First-principles data

LaAs2FeO6 (R3), in the LaSb2FeO6 lattice by HSE06 -> calculated band gap 2.88 eV
Cu3Au-type PtNi3 by PBEsol -> calculated band gap 0.00 eV